formula & case & functional & remark & result \\
\hline
Ru(0001), with a quarter layer of O in hcp hollows (2×2) & As atom (bonded to 3 Ru of the surface) of reacted AsH3 (split into As (on Ru) and 3 × H (on Ru)), coverage 0.99 per nm² & r2SCAN+rVV10 & other products may be lower & shortest As–Ru bond length to the surface 2.40 angstrom; longest adsorbate–surface As–Ru bond 2.46 angstrom; vertical distance above the highest heavy atom of the adsorbate-free surface 0.8 angstrom \\
Cu self-diffusion along the Σ11 (332)[1-10] symmetric tilt grain boundary in fcc Cu & - & GGA-PBEsol & the same calculation in r2SCAN missed its lab check & formation energy of a Cu vacancy, E$_f$^vac 0.66 eV; formation energy E$_f$ of the Cu self-interstitial defect 0.80 eV \\
amorphous InGaZnO_x (In/Ga/Zn molar ratio 3/1/1) & O atom (bonded to 2 In, 1 Ga and 1 Zn; 3.96 Å from the defect) at an O vacancy (charge +2; the missing O was bonded to 1 In and 2 Ga; nearest metals Ga at 2.0 Å, In at 2.1 Å, Ga at 2.3 Å, Zn at 2.7 Å and In at 3.4 Å) & HSE06 on r2SCAN geometries & such values missed their lab check; a learned potential made the glass & ¹⁷O QCC (C_Q) -2.60 MHz \\
clean MgO(100) & reaction Mg* + 2 HCl(g) + CO(g) → Mg vacancy holding 2 H + MgCl2(CO)(g) at a top Mg atom (originally bonded to 5 O), 1.41 nm² surface cell & HSE06-D3(BJ)//r2SCAN+rVV10 & not checked against measurements & energy change of the overall reaction per etched atom 0.83 eV \\
reactant complex of the gas-phase reaction Al(CH3CH(CH3)O)(CH3)2 + Si(NH2)(OSiH3)3 → Al(CH3)2(NH2) + Si(OSiH3)3(OCH(CH3)2) & singlet; second reactant: a molecular model of an amino group on oxide; surface modeled: silicon oxynitride & PW6B95-D3(BJ)//ωB97X-D3(BJ) & not checked against measurements & ΔH(298 K) relative to separated reactants -118.8 kJ/mol \\
the gas-phase dissociative electron attachment e⁻ + CoOCl2 → CoOCl + Cl⁻ & - & B2GP-PLYP-D3(BJ)//ωB97X-D3(BJ) & not checked against measurements; the double hybrid and the other functionals disagree & thermochemical threshold at 0 K -2.71 eV \\
fluorinated silicate glass (SiOF) containing 7 at.% F (Si$_{36}$F$_8$O$_{68}$ cell) & reaction Si-F + HCl → Si-Cl + HF of one molecule with one Si-F bond, one 1.58 Å bond sampled as typical, leaving F initially bonded to 1 Si, attacked Si lying 1.58 Å from its F neighbour and 1.60, 1.60 and 1.62 Å from its three O neighbours & PBE0-D3(BJ) on r2SCAN+rVV10 geometries & the same calculation in r2SCAN+rVV10 missed its lab check on reaction energies; the glass is a bond-switching model & reaction energy ΔE (from the isolated molecule and bare glass, byproduct released as gas, negative if favorable) 0.53 eV \\
polar o-ZrO$_2$ with 6.25% of the cations replaced by Ti & (111)-oriented film at +1% epitaxial strain, biaxial, one Zr$_{30}$Ti$_2$O$_{64}$ special quasirandom structure, uniform switching through the t-phase & DFT-LDA & the same calculation in r2SCAN+rVV10 missed its lab check; real films switch at far lower fields & forward intrinsic coercive field (maximum-slope estimate from the switching path) 8.3 MV/cm; intrinsic coercive field for backward switching, from the steepest slope of the energy path 10.4 MV/cm \\
CO adsorbed on bare AlN(10-10) & coverage 1.08 per nm², intact & r2SCAN+rVV10 & - & sum of the net atomic Bader charges over the adsorbate -0.18 e; vacuum level shift upon adsorption -0.13 eV \\
Ir(C2H4)2(acac) adsorbed on Ir(211) precovered with 4.4 Al per nm² & 1.82 nm² cell, acac: acetylacetonate & r2SCAN+rVV10//rev-vdW-DF2 & the same calculation in rev-vdW-DF2 missed its lab check on clean surfaces; an adsorbed state may be short-lived; it may split as it lands & change in adsorbate binding energy from the clean surface (positive = weakened, negative = strengthened) 0.42 eV \\
gas-phase ion-pair formation e⁻ + MeOCH2CH2OMe → CH3OCH2CH2⁺ (rearranged) + OCH3⁻ + e⁻ & parent molecule: 1,2-dimethoxyethane & ωB97M-V//ωB97X-D3(BJ) & not checked against measurements & thermochemical threshold at 0 K 7.95 eV \\
m-HfO$_2$ & interstitial C atom, net spin moment: 1 μB for charge +1, 0 μB for charge 0 & HSE & the host also self-traps holes; such energies were too low in their lab check & vertical PL energy, valence band hole captured by the defect at q = 0 2.18 eV; vertical photoionisation energy for hole release from charge state +1 5.18 eV \\